DFT results

compound; space group; theory; result; lab value
anilite Cu7S4; -; r²SCAN; "ρ 5.70 g/cm3; decomposition energy ΔEd (compound minus competing phases) 6 meV/atom; energy of cohesion 3.79 eV per atom; density of states at the Fermi energy 0.39 per eV per atom"; density 5.68 g/cm³ (anilite, calculated from X-ray cell)
CsHg2Br5; P21/m; r²SCAN; "ρ 5.28 g/cm3; decomposition energy ΔEd (compound minus competing phases) -3 meV/atom; energy of cohesion 2.00 eV per atom"; -
HfGeS; P4/nmm; r²SCAN; "ρ 9.02 g/cm3; decomposition energy ΔEd (compound minus competing phases) -42 meV/atom; energy of cohesion 5.58 eV per atom; density of states at the Fermi energy 0.13 per eV per atom"; density 9.09 g/cm³ (tetragonal, X-ray density)
Sc7In8RuF48; R-3; r²SCAN; "ρ 3.92 g/cm3; decomposition energy ΔEd (compound minus competing phases) 6 meV/atom; energy of cohesion 4.87 eV per atom"; -
MgCu2-type SrAl2; Fd-3m; r²SCAN; "ρ 3.34 g/cm3; decomposition energy ΔEd (compound minus competing phases) 15 meV/atom; energy of cohesion 3.28 eV per atom; density of states at the Fermi energy 0.44 per eV per atom"; SrAl2 (orthorhombic, Imma): density 3.12 g/cm³
YNi2Si; Pnma; r²SCAN; "ρ 6.48 g/cm3; decomposition energy ΔEd (compound minus competing phases) -1 meV/atom; energy of cohesion 5.23 eV per atom; density of states at the Fermi energy 0.45 per eV per atom"; -
Mn3Co4Ga; I4/mmm; r²SCAN; "ρ 8.33 g/cm3; energy of cohesion 4.07 eV per atom"; -
cadmium oxide; Fm-3m; r²SCAN; "ρ 8.18 g/cm3; decomposition energy ΔEd (compound minus competing phases) -339 meV/atom; energy of cohesion 3.21 eV per atom"; density 8.15 g/cm³ (293 K, crystalline), cohesive energy 147.5 kcal/mol (rock salt)
Cu7Ti10S20; Cm; r²SCAN+rVV10; "ρ 4.08 g/cm3; decomposition energy ΔEd (compound minus competing phases) 52 meV/atom; energy of cohesion 5.02 eV per atom; density of states at the Fermi energy 0.45 per eV per atom"; Cu0.70TiS2 (alloy, AgCrSe2 (h.t.) type, R-3m): density 4.04 g/cm³
La8Sc7IrO24; P-1; HSE; "ρ 6.33 g/cm3; decomposition energy ΔEd (compound minus competing phases) -1 meV/atom"; -
Hf6RuPb2; P-62m; r²SCAN; "ρ 13.50 g/cm3; decomposition energy ΔEd (compound minus competing phases) 14 meV/atom; energy of cohesion 5.83 eV per atom; density of states at the Fermi energy 0.72 per eV per atom"; -
Bi5Nb3O15; Pnc2; r²SCAN+rVV10; "ρ 8.03 g/cm3; decomposition energy ΔEd (compound minus competing phases) 14 meV/atom; energy of cohesion 5.42 eV per atom"; -
Hf3SiO8; I-42m; r²SCAN; "ρ 9.07 g/cm3; decomposition energy ΔEd (compound minus competing phases) 58 meV/atom; energy of cohesion 7.44 eV per atom"; -
Sc4P3Se; Cmmm; r²SCAN+rVV10; "ρ 3.84 g/cm3; decomposition energy ΔEd (compound minus competing phases) 7 meV/atom; energy of cohesion 5.58 eV per atom; density of states at the Fermi energy 0.23 per eV per atom"; -
Pr2GeP; P21/c; HSE; "ρ 5.69 g/cm3; decomposition energy ΔEd (compound minus competing phases) 108 meV/atom"; -
Li4PtIn; P6/mmm; r²SCAN; "ρ 6.05 g/cm3; decomposition energy ΔEd (compound minus competing phases) -3 meV/atom; energy of cohesion 2.86 eV per atom; density of states at the Fermi energy 0.34 per eV per atom"; -